{"formula": "Zr4CN2", "sg": "Imma", "xc": "GGA-PBEsol", "atomic volume [Å^3/atom]": 13.9}
{"formula": "AlScSe3", "sg": "Cmc21, No. 36", "xc": "PET-MAD-S 1.6+D3(BJ) (machine-learned potential)", "maximum zone-centre phonon frequency ω_max of the modelled cell [cm⁻¹]": 385.1}
{"formula": "Ag2Pd7", "case": "(10-11)-oriented film, ≈11-Å-thick layer, film plane {311} in the underlying cubic frame, outermost Ag exchanged for Cd", "xc": "HSE06", "theoretical E_g [eV]": 0.00}
{"formula": "ordered SnS1.6Se0.4", "sg": "C2/m, No. 12", "xc": "HSE12+SOC", "remark": "doubtful: the k-points may have missed a band edge, or a crossing of bands", "electron effective mass [m0]": 0.40}